Computed values

Task: estimate the LAK on r²SCAN geometries result for an O atom (bonded to 3 Ga; 2.46 Å from the defect) at an O vacancy (charge 0; the missing O was bonded to 2 Ga and 2 Zn; nearest metals Ga at 1.2 Å, Zn at 1.8 Å, Zn at 1.9 Å, Ga at 2.6 Å and Ga at 2.9 Å) in low-density a-InGaZnO4 (ρ = 5.53 g/cm³) (remark: such values missed their lab check; a learned potential made the glass).
Answer: quadrupole coupling C_Q of ¹⁷O 5.38 MHz